Relaxed structures from a DFT study of a Si vacancy near the interface of HfSiO4 on Si(001)

They can include metastable forms and reference structures, such as a clean host or a free molecule. Learned potentials proposed many of the starting structures, and made any amorphous part.

A periodic cell (H4Hf19O88Si122, charge -2), relaxed in r2SCAN:
233
Lattice="10.8885 0 0 0 10.8885 0 -1.2979 0.0441 32.6726" pbc="T T T"
O 9.229 1.439 0.147
O 1.172 3.949 0.078
O 3.553 6.819 0.057
Si 4.795 5.785 0.439
Si 5.601 10.258 0.447
Si 0.224 5.242 0.466
Si 8.087 2.51 0.641
Si 7.403 8.665 0.644
Si 10.334 0.356 0.694
Si 2.526 7.936 0.732
Si 2.249 2.901 0.768
Si 9.294 4.202 1.744
Si 6.451 1.258 1.771
Si 6.408 6.892 1.811
Si 3.813 4.171 1.919
Si 3.812 9.548 1.855
Si 9.162 9.589 1.897
Si 1.01 1.427 2.062
Si 1.071 6.748 2.069
Si 7.846 5.506 3.104
Si 2.435 0.008 3.245
Si 5.159 2.704 3.166
Si 10.523 8.19 3.242
Si 7.821 0.047 3.295
Si 10.543 2.863 3.307
Si 5.081 8.175 3.302
Si 2.468 5.451 3.403
Si 6.519 4.11 4.522
Si 3.771 1.402 4.593
Si 9.181 1.451 4.628
Si 9.144 6.839 4.583
Si 1.043 9.544 4.593
Si 6.459 9.561 4.644
Si 1.037 4.125 4.707
Si 3.771 6.856 4.724
Si 10.573 0.052 5.94
Si 5.105 0.054 5.995
Si 2.404 2.727 5.998
Si 7.831 2.797 5.986
Si 5.17 5.458 5.967
Si 10.521 5.51 5.985
Si 2.364 8.215 6.03
Si 7.818 8.191 5.989
Si 6.471 1.435 7.347
Si 3.771 4.119 7.318
Si 9.207 9.576 7.307
Si 1.032 1.38 7.361
Si 9.185 4.147 7.376
Si 6.484 6.826 7.38
Si 0.968 6.861 7.368
Si 3.743 9.581 7.372
Si 2.382 0.038 8.745
Si 7.848 0.045 8.666
Si -0.335 2.763 8.714
Si 5.128 2.81 8.72
Si 2.37 5.473 8.651
Si 5.105 8.202 8.727
Si 10.497 8.219 8.741
Si 7.84 5.495 8.778
Si 3.775 1.439 10.048
Si 3.696 6.815 10.038
Si 9.172 1.403 10.068
Si 1.033 4.138 10.064
Si 1.005 9.547 10.088
Si 6.511 9.586 10.058
Si 6.45 4.169 10.153
Si 9.117 6.904 10.174
Si 5.138 0.067 11.38
Si 2.436 2.786 11.411
Si -0.318 5.531 11.422
Si 2.407 8.203 11.431
Si -0.375 10.898 11.42
Si 7.803 2.738 11.464
Si 5.066 5.579 11.499
Si 7.653 8.194 11.6
Si 1.123 1.316 12.666
Si 9.151 4.191 12.721
Si 4.092 9.321 12.667
Si 3.773 4.134 12.832
Si 1.069 6.826 12.843
Si 9.155 9.562 12.835
Si 6.466 1.351 12.876
Si 5.857 7.206 13.084
Si -0.232 2.771 13.943
Si 7.622 5.564 14.032
Si 2.604 10.774 13.967
Si 5.134 2.77 14.239
Si 2.511 5.537 14.241
Si -0.342 8.189 14.174
Si 7.805 10.852 14.282
Si 4.197 6.982 15.211
Si 9.34 1.433 15.29
Si 1.076 4.061 15.398
Si 9.026 6.838 15.409
Si 1.222 9.531 15.395
Si 3.702 1.336 15.48
Si 6.595 4.087 15.592
Si 6.466 9.436 15.643
Si -0.532 5.3 16.518
Si -0.057 0.192 16.585
Si 5.63 5.909 16.703
Si 2.93 8.479 16.69
Si 2.051 2.449 16.841
Si 8.371 2.961 16.766
Si 5.007 10.795 16.797
Si 7.312 7.6 16.905
O 9.365 4.201 17.239
O 0.937 1.29 17.398
O 0.277 6.205 17.611
O 3.91 9.66 17.551
H 10.066 10.315 17.601
O 5.382 0.866 18.104
O 8.216 2.061 18.101
H 5.088 5.612 18.054
O 2.294 8.034 18.177
O 2.438 2.987 18.331
O 7.654 7.517 18.537
Hf 0.669 7.183 19.201
O 3.188 0.641 19.627
Si 4.816 1.006 19.593
O 9.978 8.543 19.74
Hf 3.292 9.382 19.709
O -0.286 0.465 19.804
Hf 8.868 1.739 19.921
Hf 1.548 2.075 19.891
O 9.88 5.888 20.003
O -0.082 3.249 20.125
O 1.346 9.262 20.12
O 4.201 7.725 20.176
O 7.558 0.387 20.295
O 5.127 2.438 20.258
O 4.351 5.043 20.269
O 1.958 6.249 20.303
Hf 8.316 7.282 20.342
Si -0.157 9.844 20.423
O 5.246 10.522 20.433
O 8.368 3.647 20.461
Si 9.769 4.392 20.706
Si 3.517 6.355 20.75
Si 4.247 3.605 20.998
O 2.712 3.146 21.055
O 7.648 8.982 21.267
Si 6.66 10.352 21.406
O 7.09 6.213 21.661
O 1.403 0.949 21.861
O 3.178 9.739 22.016
O -0.502 9.861 22.003
O 9.364 1.633 22.099
O -0.882 4.726 22.29
O 3.583 6.53 22.342
O 9.321 7.357 22.385
O 4.901 3.872 22.501
O 6.934 0.547 22.639
O 5.76 9.229 22.578
Si 2.683 0.273 22.664
O 3.847 1.333 22.913
Si 8.039 1.649 23.1
Si 9.681 6.013 23.228
Hf 7.352 7.988 23.166
Hf -0.156 0.373 23.255
O 7.347 3.087 23.349
Hf 6.574 5.034 23.292
Hf 4.12 8.195 23.259
O 5.742 6.946 23.861
O 2.073 7.987 24.008
O 8.271 5.846 24.06
O 1.868 10.883 24.065
Hf 4.582 2.668 24.174
O 0.057 6.15 24.21
O 8.917 0.97 24.334
O 7.851 9.108 24.662
Si 1.354 6.811 24.881
O -0.217 10.004 24.925
O 5.694 1.3 25.006
O 3.982 9.185 25.142
O 5.638 4.366 25.171
O 2.463 5.668 25.225
O 3.023 3.109 25.32
Hf 1.75 9.433 25.683
Hf 8.879 10.305 25.761
Si 2.544 4.381 26.201
O 0.98 7.681 26.197
Si 5.924 1.083 26.564
Si 4.534 9.252 26.668
O 7.458 0.659 26.905
O -1.044 1.179 26.942
O 1.084 4.268 26.931
O 5.661 8.153 27.056
O 5.066 10.718 27.061
Hf 5.72 4.403 27.192
O 1.227 10.642 27.184
O 5.645 2.473 27.309
O 3.601 4.592 27.447
O 9.003 9.171 27.394
O 3.175 9.091 27.518
O 7.637 4.706 27.731
Si 0.223 0.77 27.802
O 1.137 2.01 28.398
O 5.199 6.135 28.644
Si 5.811 7.642 28.612
Hf 8.421 1.086 28.658
Hf 0.611 4.094 28.776
O 9.581 3.201 28.882
Si 8.49 8.884 28.888
Si 8.655 4.591 28.983
O 7.398 7.672 28.982
O 3.53 0.835 29.068
O -0.915 5.605 29.059
O -0.574 0.282 29.165
O 7.853 10.258 29.453
Si 2.307 1.692 29.587
O 5.256 3.795 29.553
O 1.627 5.716 29.637
O 4.923 8.558 29.585
Hf 3.694 5.038 29.7
Hf 3.359 9.762 29.654
O 7.192 2.065 29.776
O -1.078 8.501 29.817
O 2.414 3.306 29.894
O 1.62 8.782 29.93
O 7.732 4.541 30.326
Si 6.559 3.386 30.427
Hf 0.184 7.016 30.41
O 1.561 0.689 30.628
Hf 0.191 10.109 30.75
O 3.96 5.397 31.592
O 3.841 10.255 31.557
O -0.956 6.105 31.723
H 6.529 8.301 31.947
O 6.113 3.185 31.957
O -1.06 10.805 32.042
O 0.385 8.437 32.059
H 1.657 2.245 32.347

A periodic cell (H4Hf19O88Si122, charge -2), relaxed in r2SCAN:
233
Lattice="10.8885 0 0 0 10.8885 0 -1.2979 0.0441 32.6726" pbc="T T T"
O 1.232 3.945 0.102
O 3.612 6.825 0.079
O 9.277 1.435 0.163
Si 4.843 5.776 0.444
Si 0.27 5.229 0.484
Si 5.633 10.245 0.455
Si 8.129 2.503 0.649
Si 10.377 0.347 0.711
Si 2.563 7.931 0.731
Si 7.451 8.662 0.658
Si 2.309 2.894 0.787
Si 6.498 1.25 1.786
Si 9.345 4.188 1.762
Si 6.468 6.877 1.82
Si 3.871 4.168 1.938
Si 3.853 9.533 1.878
Si 9.21 9.585 1.919
Si 1.065 1.417 2.074
Si 1.123 6.743 2.082
Si 7.911 5.499 3.129
Si 5.221 2.704 3.19
Si 2.491 0.009 3.273
Si 7.875 0.047 3.315
Si 10.604 2.855 3.326
Si 5.141 8.158 3.316
Si 10.585 8.191 3.262
Si 2.528 5.452 3.417
Si 3.833 1.405 4.621
Si 6.588 4.102 4.556
Si 9.217 6.836 4.606
Si 1.102 9.544 4.625
Si 9.245 1.444 4.653
Si 1.106 4.123 4.723
Si 6.515 9.554 4.657
Si 3.843 6.838 4.752
Si 5.174 0.052 6.015
Si 10.632 0.054 5.982
Si 2.474 2.738 6.032
Si 7.905 2.788 6.022
Si 5.238 5.438 6.015
Si 10.61 5.516 6.01
Si 2.454 8.224 6.048
Si 7.882 8.19 6
Si 9.253 9.569 7.338
Si 1.105 1.392 7.393
Si 6.544 1.411 7.382
Si 3.858 4.087 7.394
Si 9.269 4.153 7.392
Si 6.55 6.84 7.401
Si 1.087 6.862 7.386
Si 3.819 9.595 7.411
Si 7.886 0.017 8.732
Si -0.254 2.778 8.744
Si 2.496 5.502 8.712
Si -0.279 8.233 8.722
Si 2.468 0.064 8.788
Si 5.21 2.741 8.799
Si 7.913 5.504 8.772
Si 5.19 8.224 8.77
Si 9.224 1.406 10.064
Si 1.151 4.151 10.081
Si 6.538 4.169 10.149
Si 3.823 6.867 10.126
Si 9.255 6.901 10.114
Si 1.067 9.587 10.095
Si 3.876 1.357 10.197
Si 6.549 9.569 10.19
Si -0.301 0.072 11.429
Si -0.243 5.522 11.401
Si 2.411 8.22 11.446
Si 7.856 2.723 11.456
Si 2.572 2.848 11.458
Si 5.234 5.591 11.539
Si 7.927 8.224 11.56
Si 5.168 10.833 11.668
Si 1.167 1.433 12.648
Si 9.328 4.076 12.67
Si 1.07 6.876 12.81
Si 3.895 4.235 12.902
Si 9.256 9.658 12.887
Si 6.502 1.451 12.961
Si 6.654 6.833 13.009
Si 3.716 9.377 13.023
Si -0.061 2.87 13.949
Si 2.408 0.104 14.074
Si 8.041 5.345 14.092
Si 2.601 5.73 14.191
Si -0.294 8.225 14.187
Si 7.877 0.105 14.304
Si 5.202 2.918 14.388
Si 3.934 7.702 14.895
Si 9.386 1.629 15.257
Si 6.273 7.762 15.291
Si 1.162 4.256 15.422
Si 9.022 6.987 15.41
Si 3.66 1.475 15.523
Si 1.041 9.725 15.487
Si 6.698 4.284 15.771
Si 6.938 9.829 16.141
Si -0.52 5.463 16.484
Si -0.184 0.395 16.664
Si 2.768 8.741 16.714
Si 4.987 0.045 16.81
Si 8.439 3.091 16.781
Si 2.038 2.591 16.886
Si 6.28 6.292 17.137
O 9.475 4.296 17.242
O 0.887 1.453 17.463
O 3.879 9.79 17.548
O 0.349 6.3 17.585
H 4.892 6.205 17.682
H 9.887 10.577 17.666
O 5.294 1.035 18.11
O 8.267 2.141 18.079
O 2.229 8.166 18.181
O 2.448 3.077 18.386
O 7.226 6.674 18.474
Hf 0.588 7.23 19.215
O 3.102 0.67 19.636
Si 4.725 1.058 19.598
O 9.813 8.539 19.653
Hf 3.192 9.415 19.731
O -0.37 0.463 19.807
Hf 8.81 1.75 19.913
Hf 1.485 2.101 19.867
O 9.81 5.885 19.934
O -0.161 3.242 20.079
O 4.142 7.764 20.148
O 1.21 9.241 20.144
O 7.509 0.367 20.231
O 4.283 5.062 20.237
Hf 8.122 7.136 20.165
O 5.047 2.458 20.314
O 1.906 6.294 20.279
Si -0.312 9.821 20.387
O 5.17 10.543 20.379
O 8.301 3.663 20.466
Si 9.715 4.397 20.661
Si 3.465 6.386 20.714
Si 4.153 3.643 21.005
O 2.621 3.175 21.07
O 7.483 8.885 21.066
Si 6.596 10.315 21.306
O 7.015 6.17 21.605
O 1.326 0.952 21.854
O 3.113 9.752 21.989
O -0.658 9.857 21.972
O 9.288 1.644 22.097
O -0.876 4.735 22.23
O 3.539 6.552 22.308
O 9.234 7.327 22.275
O 4.811 3.916 22.504
O 5.703 9.212 22.516
Si 2.614 0.284 22.649
O 6.898 0.468 22.576
O 3.791 1.331 22.904
Hf 7.306 7.971 23.047
Si 7.951 1.599 23.08
Hf -0.233 0.351 23.223
Si 9.641 6.02 23.152
Hf 4.081 8.197 23.239
O 7.189 3.007 23.335
Hf 6.517 5.024 23.277
O 5.714 6.938 23.81
O 8.24 5.798 23.984
O 2.038 7.983 23.983
O 1.809 10.869 24.045
Hf 4.596 2.642 24.144
O -0.001 6.192 24.153
O 8.836 0.925 24.315
O 7.845 9.045 24.576
Si 1.312 6.801 24.844
O -0.265 9.98 24.901
O 5.672 1.245 24.99
O 3.944 9.16 25.144
O 5.632 4.369 25.166
O 2.409 5.644 25.186
O 3.047 3.102 25.303
Hf 1.708 9.418 25.655
Hf 8.824 10.241 25.723
Si 2.54 4.369 26.176
O 0.949 7.662 26.171
Si 5.899 1.048 26.551
Si 4.497 9.228 26.671
O 7.428 0.601 26.893
O 9.816 1.147 26.923
O 1.085 4.238 26.917
O 5.639 8.138 27.055
O 5.024 10.699 27.059
Hf 5.714 4.382 27.178
O 1.212 10.63 27.156
O 5.646 2.449 27.287
O 3.596 4.593 27.425
O 8.979 9.126 27.37
O 3.152 9.06 27.537
O 7.631 4.69 27.718
Si 0.201 0.749 27.78
O 1.12 1.983 28.388
Hf 8.404 1.052 28.633
O 5.194 6.109 28.643
Si 5.801 7.619 28.607
Hf 0.608 4.072 28.76
O 9.579 3.184 28.858
Si 8.483 8.851 28.872
Si 8.653 4.572 28.965
O 7.389 7.642 28.973
O -0.587 0.253 29.147
O 3.518 0.808 29.07
O -0.917 5.586 29.053
O 7.848 10.226 29.439
Si 2.291 1.666 29.576
O 5.252 3.763 29.559
O 1.627 5.694 29.634
O 4.922 8.532 29.592
Hf 3.695 5.013 29.697
Hf 3.359 9.737 29.66
O 7.194 2.04 29.767
O -1.083 8.474 29.806
O 2.406 3.282 29.876
O 1.616 8.762 29.926
O 7.734 4.52 30.311
Si 6.566 3.361 30.422
Hf 0.186 6.993 30.4
O 1.546 0.671 30.625
Hf 0.185 10.086 30.736
O 3.975 5.377 31.589
O 3.852 10.236 31.571
O -0.932 6.082 31.733
O 6.148 3.167 31.963
H 6.585 8.302 31.963
O 0.413 8.414 32.058
O -1.038 10.779 32.056
H 1.718 2.24 32.364

A periodic cell (H4Hf19O88Si122, charge -2), relaxed in r2SCAN:
233
Lattice="10.8885 0 0 0 10.8885 0 -1.2979 0.0441 32.6726" pbc="T T T"
O 1.203 3.897 0.08
O 3.586 6.773 0.079
O 9.251 1.384 0.151
Si 4.825 5.735 0.448
Si 0.255 5.189 0.47
Si 5.626 10.203 0.455
Si 8.113 2.459 0.648
Si 7.43 8.606 0.641
Si 10.357 0.303 0.701
Si 2.551 7.889 0.737
Si 2.277 2.844 0.767
Si 6.482 1.197 1.778
Si 9.33 4.14 1.754
Si 6.449 6.828 1.813
Si 3.846 4.108 1.917
Si 3.845 9.485 1.873
Si 9.191 9.526 1.896
Si 1.042 1.368 2.064
Si 1.104 6.69 2.075
Si 7.884 5.441 3.114
Si 5.188 2.639 3.171
Si 10.553 8.128 3.245
Si 10.578 2.797 3.316
Si 5.123 8.1 3.307
Si 2.464 10.837 3.255
Si 7.854 10.868 3.298
Si 2.501 5.382 3.401
Si 6.557 4.038 4.526
Si 3.804 1.337 4.603
Si 9.219 1.376 4.631
Si 9.187 6.771 4.592
Si 1.075 9.476 4.599
Si 6.499 9.485 4.646
Si 1.079 4.054 4.712
Si 3.818 6.769 4.724
Si 2.438 2.657 6.016
Si 7.868 2.719 5.986
Si 5.206 5.365 5.984
Si 10.571 5.44 5.99
Si 2.42 8.142 6.013
Si 7.857 8.117 5.998
Si 5.141 10.861 5.99
Si 10.604 10.869 5.955
Si 6.51 1.339 7.339
Si 9.244 9.496 7.326
Si 1.069 1.302 7.377
Si 3.818 4.019 7.357
Si 9.229 4.067 7.364
Si 6.517 6.749 7.38
Si 1.055 6.781 7.353
Si 3.781 9.505 7.372
Si -0.296 2.694 8.716
Si 5.157 2.654 8.741
Si 2.44 5.409 8.682
Si -0.289 8.146 8.707
Si 5.137 8.124 8.729
Si 7.866 10.85 8.684
Si 7.874 5.406 8.753
Si 2.422 10.838 8.76
Si 3.809 1.284 10.127
Si 9.205 1.323 10.058
Si 6.484 4.046 10.105
Si 1.095 4.057 10.06
Si 3.761 6.766 10.091
Si 9.246 6.799 10.073
Si 1.062 9.464 10.117
Si 6.517 9.497 10.082
Si 7.826 2.645 11.444
Si 2.489 2.725 11.427
Si -0.252 5.455 11.404
Si 7.888 8.151 11.436
Si -0.324 10.852 11.415
Si 5.127 5.424 11.46
Si 2.396 8.079 11.508
Si 5.139 10.769 11.527
Si 1.118 1.305 12.68
Si 9.265 4.043 12.662
Si 6.501 6.818 12.784
Si 9.217 9.525 12.835
Si 6.455 1.309 12.88
Si 3.743 4.128 12.873
Si 1.085 6.699 12.911
Si 3.811 9.331 12.934
Si -0.223 2.713 13.959
Si 7.879 5.368 13.999
Si 2.414 10.837 14.087
Si 5.117 2.751 14.224
Si -0.31 8.162 14.183
Si 7.833 10.855 14.25
Si 2.593 5.569 14.359
Si 5.183 7.993 14.449
Si 9.236 1.51 15.314
Si 1.058 4.082 15.356
Si 9.047 6.839 15.406
Si 3.637 1.391 15.508
Si 6.489 4.2 15.53
Si 1.084 9.544 15.518
Si 6.509 9.546 15.749
Si 5.415 6.266 16.108
Si -0.515 5.325 16.536
Si -0.205 0.253 16.622
Si 2.958 8.524 16.736
Si 8.262 3.079 16.788
Si 1.961 2.492 16.851
Si 7.278 7.573 16.87
Si 4.9 10.892 16.882
O 9.332 4.254 17.238
H 4.391 6.096 17.172
O 0.859 1.32 17.389
O 0.301 6.199 17.648
O 3.834 9.835 17.695
H 9.886 10.447 17.665
O 5.365 0.987 18.131
O 8.133 2.159 18.111
O 2.238 8.149 18.248
O 2.359 3.026 18.34
O 7.594 7.452 18.493
Hf 0.655 7.247 19.209
Si 4.784 1.087 19.627
O 3.158 0.736 19.691
O 9.929 8.602 19.729
O -0.327 0.53 19.83
Hf 3.231 9.462 19.753
Hf 8.832 1.808 19.923
Hf 1.516 2.144 19.93
O 9.835 5.936 20.007
O -0.135 3.3 20.129
O 4.328 5.117 20.247
O 4.169 7.806 20.204
O 1.289 9.331 20.2
O 7.543 0.435 20.293
O 5.105 2.519 20.285
O 1.928 6.315 20.329
Hf 8.278 7.315 20.32
Si -0.219 9.902 20.442
O 5.223 10.596 20.445
O 8.321 3.706 20.483
Si 9.728 4.447 20.714
Si 3.493 6.424 20.753
Si 4.218 3.692 21.006
O 2.68 3.237 21.069
O 7.607 9.018 21.235
Si 6.637 10.398 21.398
O 7.066 6.262 21.655
O 1.372 1.015 21.899
O -0.584 9.93 22.02
O 9.326 1.703 22.117
O 3.157 9.807 22.051
O 9.985 4.774 22.294
O 3.572 6.571 22.349
O 9.295 7.404 22.371
O 4.875 3.954 22.507
O 6.916 0.578 22.64
O 5.741 9.273 22.575
Si 2.66 0.34 22.694
O 3.831 1.398 22.921
Si 8.003 1.689 23.116
Si 9.662 6.067 23.224
Hf 7.333 8.039 23.151
Hf -0.187 0.428 23.27
Hf 6.547 5.098 23.295
Hf 4.099 8.243 23.253
O 7.264 3.104 23.379
O 5.73 6.993 23.859
O 2.058 8.018 24.012
O 1.851 0.049 24.093
O 8.253 5.893 24.054
Hf 4.629 2.703 24.17
O 0.035 6.198 24.209
O 8.887 1.009 24.35
O 7.837 9.14 24.661
Si 1.34 6.84 24.885
O -0.232 10.039 24.93
O 5.692 1.297 25.013
O 5.644 4.418 25.187
O 2.441 5.691 25.235
O 3.971 9.205 25.151
O 3.062 3.143 25.312
Hf 1.74 9.459 25.682
Hf 8.866 10.327 25.766
Si 2.553 4.397 26.2
O 0.967 7.709 26.202
Si 5.916 1.09 26.573
Si 4.531 9.255 26.674
O 7.453 0.677 26.923
O 1.095 4.252 26.934
O -1.043 1.179 26.959
O 5.655 8.147 27.056
O 5.074 10.716 27.073
Hf 5.726 4.415 27.198
O 1.224 10.631 27.209
O 5.626 2.485 27.306
O 9 9.188 27.398
O 3.602 4.611 27.454
O 3.179 9.093 27.533
O 7.645 4.692 27.743
Si 0.221 0.762 27.82
O 1.143 1.998 28.41
Si 5.816 7.638 28.612
Hf 8.422 1.074 28.674
O 5.213 6.128 28.655
Hf 0.619 4.078 28.777
O 9.588 3.187 28.898
Si 8.495 8.88 28.891
Si 8.661 4.575 28.994
O 7.405 7.666 28.973
O 3.551 0.827 29.077
O -0.91 5.59 29.063
O -0.572 0.274 29.184
O 7.857 10.246 29.473
Si 2.321 1.677 29.59
O 5.261 3.784 29.571
O 1.632 5.698 29.645
O 4.933 8.552 29.59
Hf 3.702 5.025 29.703
Hf 3.364 9.75 29.657
O 7.191 2.054 29.785
O -1.071 8.482 29.816
O 2.422 3.291 29.901
O 1.63 8.753 29.932
O 7.738 4.527 30.339
Si 6.564 3.373 30.442
Hf 0.187 6.988 30.41
O 1.582 0.653 30.619
Hf 0.208 10.076 30.746
O 3.981 5.363 31.597
O 3.85 10.22 31.571
O -0.934 6.06 31.731
H 6.555 8.242 31.944
O 6.134 3.155 31.975
O 0.412 8.395 32.065
O -1.035 10.756 32.052
H 1.679 2.185 32.345

A periodic cell (H4Hf19O88Si122, charge -2), relaxed in r2SCAN:
233
Lattice="10.8885 0 0 0 10.8885 0 -1.2979 0.0441 32.6726" pbc="T T T"
O 9.256 1.399 0.139
O 1.212 3.912 0.071
O 3.592 6.787 0.067
Si 4.83 5.748 0.438
Si 0.26 5.201 0.464
Si 5.631 10.216 0.45
Si 8.118 2.473 0.638
Si 7.437 8.619 0.635
Si 10.361 0.317 0.692
Si 2.556 7.902 0.727
Si 2.286 2.858 0.761
Si 9.337 4.151 1.748
Si 6.49 1.211 1.772
Si 6.457 6.837 1.802
Si 3.854 4.123 1.911
Si 3.85 9.494 1.868
Si 9.198 9.54 1.889
Si 1.049 1.38 2.054
Si 1.111 6.704 2.067
Si 7.891 5.453 3.108
Si 5.196 2.654 3.165
Si 10.561 8.143 3.239
Si 2.47 10.85 3.249
Si 10.587 2.809 3.309
Si 5.132 8.105 3.297
Si 7.862 10.882 3.292
Si 2.511 5.399 3.394
Si 6.566 4.048 4.525
Si 3.813 1.35 4.596
Si 9.229 1.388 4.628
Si 9.194 6.785 4.585
Si 1.083 9.49 4.597
Si 6.507 9.493 4.633
Si 1.09 4.068 4.702
Si 3.83 6.78 4.724
Si 2.45 2.673 6.009
Si 7.877 2.728 5.985
Si 5.215 5.372 5.987
Si 10.584 5.456 5.978
Si 7.865 8.132 5.993
Si 2.434 8.159 6.009
Si 5.15 10.867 5.976
Si 10.613 10.881 5.957
Si 6.52 1.333 7.328
Si 1.068 6.797 7.342
Si 9.249 9.51 7.328
Si 1.081 1.323 7.372
Si 3.833 4.015 7.365
Si 9.241 4.088 7.353
Si 6.522 6.767 7.375
Si 3.791 9.527 7.375
Si 5.173 2.627 8.743
Si -0.288 2.711 8.708
Si 2.456 5.428 8.669
Si 7.886 5.423 8.739
Si 5.148 8.148 8.732
Si -0.273 8.161 8.7
Si 7.866 10.855 8.697
Si 2.437 10.87 8.765
Si 1.114 4.075 10.043
Si 9.211 1.342 10.053
Si 6.504 4.038 10.069
Si 3.776 6.776 10.082
Si 9.243 6.832 10.06
Si 1.071 9.498 10.107
Si 6.531 9.494 10.114
Si 3.839 1.263 10.176
Si 7.837 2.664 11.444
Si 2.511 2.759 11.421
Si -0.276 5.455 11.364
Si 5.207 5.461 11.407
Si -0.325 10.876 11.413
Si 2.424 8.13 11.487
Si 7.867 8.115 11.472
Si 5.15 10.71 11.621
Si 1.128 1.347 12.659
Si 9.257 4.084 12.674
Si 3.819 4.182 12.815
Si 1.012 6.795 12.809
Si 6.376 6.904 12.825
Si 9.178 9.573 12.824
Si 6.461 1.339 12.891
Si 3.816 9.22 13.085
Si 7.832 5.446 13.949
Si -0.167 2.796 13.953
Si 2.439 10.888 14.061
Si 5.124 2.801 14.229
Si 2.542 5.655 14.185
Si -0.335 8.222 14.165
Si 7.823 10.902 14.277
Si 4.035 7.543 14.948
Si 9.262 1.584 15.283
Si 1.106 4.176 15.387
Si 9.028 6.885 15.367
Si 3.649 1.429 15.501
Si 6.522 4.238 15.523
Si 1.033 9.677 15.482
Si 6.443 9.593 15.678
Si 5.535 6.27 16.274
Si -0.53 5.393 16.509
Si -0.22 0.364 16.642
Si 2.779 8.674 16.718
Si 4.952 0.026 16.83
Si 8.281 3.121 16.769
Si 7.313 7.718 16.822
Si 2.01 2.551 16.859
O 9.355 4.297 17.222
O 0.866 1.412 17.413
H 4.666 6.054 17.48
O 0.278 6.278 17.617
O 3.833 9.797 17.582
H 9.883 10.539 17.676
O 5.32 0.997 18.125
O 8.152 2.201 18.095
O 2.222 8.153 18.203
O 2.408 3.068 18.354
O 7.605 7.529 18.459
Hf 0.621 7.261 19.215
Si 4.761 1.099 19.616
O 3.136 0.729 19.662
O 9.919 8.628 19.722
Hf 3.234 9.47 19.732
O -0.328 0.549 19.822
Hf 8.821 1.827 19.907
Hf 1.504 2.161 19.903
O 9.828 5.962 19.982
O -0.14 3.325 20.104
O 4.317 5.121 20.234
O 4.165 7.811 20.157
O 1.288 9.334 20.161
O 7.521 0.463 20.275
O 5.083 2.522 20.287
O 1.925 6.332 20.3
Hf 8.255 7.346 20.288
Si -0.217 9.921 20.43
O 5.205 10.603 20.429
O 8.315 3.728 20.47
Si 9.722 4.47 20.693
Si 3.49 6.435 20.726
Si 4.198 3.7 20.999
O 2.662 3.244 21.066
O 7.597 9.042 21.218
Si 6.625 10.419 21.381
O 7.053 6.284 21.63
O 1.369 1.027 21.878
O 3.147 9.813 22.018
O -0.571 9.941 22.009
O 9.321 1.715 22.099
O 9.987 4.799 22.27
O 3.569 6.598 22.319
O 9.286 7.424 22.347
O 4.86 3.969 22.497
O 6.909 0.592 22.627
O 5.731 9.289 22.558
Si 2.656 0.348 22.67
O 3.831 1.402 22.904
Si 7.999 1.703 23.1
Hf 7.328 8.055 23.132
Si 9.655 6.09 23.201
Hf 4.096 8.257 23.246
Hf -0.187 0.444 23.258
Hf 6.539 5.111 23.273
O 7.262 3.121 23.355
O 5.723 7.007 23.842
O 8.245 5.911 24.027
O 2.057 8.03 23.998
O 1.849 0.055 24.07
Hf 4.62 2.713 24.157
O 0.025 6.222 24.189
O 8.884 1.025 24.334
O 7.837 9.154 24.64
Si 1.333 6.854 24.87
O -0.234 10.057 24.916
O 5.691 1.314 24.999
O 3.968 9.221 25.139
O 5.642 4.429 25.168
O 2.43 5.699 25.215
O 3.055 3.154 25.298
Hf 1.74 9.473 25.67
Hf 8.863 10.341 25.753
Si 2.547 4.41 26.186
O 0.964 7.723 26.187
Si 5.915 1.106 26.56
Si 4.527 9.271 26.664
O 7.452 0.691 26.909
O -1.045 1.191 26.945
O 1.091 4.266 26.923
O 5.651 8.162 27.041
O 5.072 10.731 27.058
Hf 5.724 4.43 27.182
O 1.225 10.653 27.187
O 5.624 2.501 27.291
O 3.601 4.626 27.436
O 9 9.2 27.382
O 3.174 9.109 27.519
O 7.645 4.705 27.727
Si 0.22 0.777 27.806
O 1.142 2.012 28.399
O 5.213 6.14 28.638
Si 5.816 7.651 28.597
Hf 8.422 1.087 28.662
Hf 0.618 4.091 28.768
O 9.587 3.199 28.884
Si 8.497 8.891 28.876
Si 8.66 4.588 28.98
O 7.405 7.678 28.956
O 3.55 0.84 29.067
O -0.911 5.602 29.051
O -0.571 0.284 29.169
O 7.857 10.258 29.457
Si 2.32 1.69 29.58
O 5.26 3.797 29.558
O 1.631 5.711 29.634
O 4.933 8.565 29.575
Hf 3.702 5.039 29.692
Hf 3.366 9.765 29.655
O 7.189 2.067 29.769
O -1.07 8.494 29.802
O 2.423 3.304 29.888
O 1.632 8.769 29.92
O 7.737 4.541 30.324
Si 6.564 3.386 30.429
Hf 0.187 7.001 30.403
O 1.581 0.667 30.609
Hf 0.208 10.089 30.735
O 3.982 5.376 31.584
O 3.854 10.233 31.565
O -0.931 6.071 31.722
H 6.562 8.26 31.936
O 6.138 3.167 31.964
O -1.035 10.768 32.04
O 0.415 8.407 32.053
H 1.69 2.202 32.339
